Within LDA, the (100) face of In$_{4}$GaAs$_{2}$Sb$_{3}$ (Imm2, #44) (6.7 Å thick layer) is found to have an E$_{vac}$ − E$_{CBM}$ of 4.6 eV.

Within PBEsol, the (110) surface of Ag2In2GeO6 (C2/m) (9.4 Å film) is found to have an E$_{vac}$ − E$_{CBM}$ of 4.3 eV.

A sheet of CoSI (C2/m) (2 layers) was studied in r2SCAN+rVV10, where its E$_{vac}$ − E$_{CBM}$ equals 4.6 eV.

Within PBEsol, the (111) face of carbon (Fd-3m, #227) (H-terminated 4.1 Å slab) is found to have an E$_{vac}$ − E$_{CBM}$ of 1.0 eV.

Within HSE06, the (100) surface of SrTiO3 (P21/m) (5.4 Å film) is found to have an E$_{vac}$ − E$_{CBM}$ of 1.4 eV. Experimentally, SrTiO3 (Pm-3m) has an electron affinity of 3.9 eV.

Within r2SCAN+rVV10, the (010) face of PtGeTe (Pca2$_{1}$, #29) (6.3 Å thick layer) is found to have an E$_{vac}$ − E$_{CBM}$ of 4.7 eV.

Within HSE06, the (110) surface of In2AsBi (I-42d) (6.9 Å film) is found to have an E$_{vac}$ − E$_{CBM}$ of 4.1 eV.

The (11-20) face of SrHgPb (P6$_{3}$mc, #186) (10.0 Å thick layer) was studied in HSE06, where its E$_{vac}$ − E$_{CBM}$ equals 3.2 eV.

Within HISS, the (11-20) surface of KNaTeBr6 (P312) (14.7 Å film) is found to have an E$_{vac}$ − E$_{CBM}$ of 4.6 eV.

The (100) face of Na$_{3}$LiWO$_{5}$ (P-1, #2) (10.4 Å thick layer) was studied in GAM, where its E$_{vac}$ − E$_{CBM}$ equals 1.0 eV.

Within rev-vdW-DF2, the (110) face of Pd$_{3}$Zn$_{2}$O$_{8}$ (C2/m, #12) (10.0 Å thick layer) is found to have an E$_{vac}$ − E$_{CBM}$ of 6.4 eV.

Within PBEsol, the (110) face of diindium trisulfide (Imm2, #44) (11.2 Å thick layer) is found to have an E$_{vac}$ − E$_{CBM}$ of 4.8 eV.

Within vdW-DF3-opt1, the (110) surface of Sr2Ta2O7 (C2/m) (16.7 Å film) is found to have an E$_{vac}$ − E$_{CBM}$ of 2.3 eV.

Within HSE06, the (010) face of Sc$_{2}$BiSbO$_{8}$ (Cmmm, #65) (10.4 Å thick layer) is found to have an E$_{vac}$ − E$_{CBM}$ of 6.2 eV.

An ultrathin sheet of SiBiTe$_{3}$ was studied in r2SCAN+rVV10, where its E$_{vac}$ − E$_{CBM}$ equals 3.9 eV.

The (100) face of K$_{2}$NaNbSe$_{4}$ (I-42m, #121) (8.0 Å thick layer) was studied in HSE06 (remark: doubtful: the cells may differ in a second way, such as a distortion that only some of them made, so their differences needn't come from the stated change), where its E$_{vac}$ − E$_{CBM}$ equals 3.7 eV.